crystal, space group, system, method, result
LiN3, R-3m, -, hybrid DFT (HSE06), calculated smallest valence-to-conduction band gap at the same k-point 5.688 eV
Ga4AlP3As2, R3m, -3% biaxial strain in the (10-10) plane, hybrid DFT (HSE06), calculated smallest valence-to-conduction band gap at the same k-point 1.854 eV
CoCu5, #65, -, hybrid DFT (HSE06), average volume per atom 12.1 Å3/atom
CaTi2Pt2, #139, -, MS-B86bl, formation energy from the elements -0.82 eV per atom